Calculated properties

Formula  Symmetry  Case  Functional  Remark  Result
Na3TeH  P63/mmc  As-for-Te substitution (AsTe), substituted fraction x = 1/6  PBEsol+D3(BJ)  doubtful: it includes the strain energy of another functional's geometry  substitution energy 2.6 eV
CrPd2O6  -  neutral O vacancy (next to 1 Cr and 2 Pd) in a sheet, 27-atom cell, from the pure elements  r2SCAN meta-GGA  doubtful: the run may have ended in a false, metastable or unconverged electronic or spin state  formation energy 1.8 eV
TiIrGa5  P4/mmm  Sn substituting for Ga (11-fold site), 1 in 20  PBEsol+DMFT  -  largest lasting moment of a d shell in the paramagnet 0.178 μB; largest instantaneous moment of a d shell 1.659 μB
potassium gadolinium sulfide KGdS2  R-3m  (11-20) facet, d_slab = 6.1 Å  GGA-PBEsol  -  net magnetic moment 1.8 μB/atom
cobalt molybdenum silicide Co5MoSi4  P4/mmm  -  GGA-PBEsol  -  computed band gap 0.0 eV
intermetallic Nb2Co2In  P4/mbm  (100) facet, d_slab = 7.0 Å  r2SCAN meta-GGA  -  work function 4.0 eV
intermetallic Zr6MoAg  C2/m  (100) facet, d_slab = 9.3 Å  r2SCAN+SOC  -  density of states within about 0.2 eV of the Fermi level 0.965 states/eV per atom
Hf2PSe  R3m  (11-20) facet, d_slab = 3.6 Å  vdW-DF3-opt2  -  work function 4.3 eV
tantalum tungsten carbide Ta3WC3  R3m  -  vdW-DF-C09  -  density of states within about 0.2 eV of the Fermi level 0.454 states/eV per atom
Pd5Se  C2/m  -  HISS  -  computed band gap 0.0 eV
CaMgGe  P4/nmm  neutral Ge interstitial, 48-atom cell  HISS  doubtful  computed widest gap near the Fermi level 0.334 eV; computed gap between filled and empty levels 0.334 eV
MnP-type rhodium monoarsenide  -  -  r2SCAN meta-GGA  -  formation energy -0.5 eV/atom
mercury indium selenide Hg2InSe  C2/m  -  PET-MAD-S 1.6+D3(BJ) (machine-learned potential)  -  bulk modulus 22 GPa
La2PTe  R3m  neutral P monovacancy (VP), 28 atoms per supercell  DFT-LDA  -  density of states within about 0.4 eV of the Fermi level 0.610 states/eV per atom
intermetallic CoNi2CuAl4  P4mm  neutral Ni monovacancy (VNi) (site 2 of 2), 32 atoms per supercell  r2SCAN meta-GGA  -  mean outward shift of the defect site's first shell of neighbours -0.056 Å; largest shift of a host atom 0.056 Å
lead tin selenide PbSn5Se6  C2/m  (010) facet, d_slab = 6.3 Å  BEEF-vdW  doubtful: it includes the strain energy of another functional's geometry  surface energy 0.5 J/m2
USOCl2  R3m  -  r2SCAN+D3(BJ)  -  volume 24 Å³/atom
calcium bismuth sulfide Ca8Bi5S  I-4  In-for-Bi substitution (InBi) (site 1 of 2), substituted fraction x = 1/10  PET-OMAD-S (machine-learned potential)  -  substitution energy 1.6 eV
intermetallic Ag9Cu  Pmmm  -  DFT-LDA  doubtful: it includes the strain energy of another functional's geometry  formation energy 0.1 eV/atom
intermetallic TaMo10  C2/m  neutral Ta on the Mo site (TaMo) (site 3 of 5), 33 atoms per supercell  r2SCAN+D3(BJ)-ATM  -  density of states within about 0.4 eV of the Fermi level 0.515 states/eV per atom
MgGa2GeO6  C2/c  (110) facet, d_slab = 12.9 Å  r2SCAN meta-GGA  -  surface energy 1.1 J/m2
intermetallic Sc4IrCu2In  R-3m  (11-20) facet, d_slab = 7.0 Å  HSE06 hybrid DFT  doubtful: it includes the strain energy of another functional's geometry  surface energy 1.3 J/m2
Tl2PdHgCl6  C2/m  Pb substituting for Tl, 1 in 6  HSE06 hybrid DFT  -  computed widest gap near the Fermi level 1.637 eV; computed gap between filled and empty levels 0.240 eV; net spin moment of the cell 1 μB; largest spin moment on one atom 0.364 μB
K5AuP2  R-3m  (11-20) surface, 13.9 Å film  r2SCAN meta-GGA  -  computed smallest direct gap 0.361 eV